We ran DFT (r2SCAN) on Hf3GeO8 in C2/m (remark: without LO-TO splitting) and found that its highest-frequency Γ mode without LO–TO splitting is 810 cm^-1.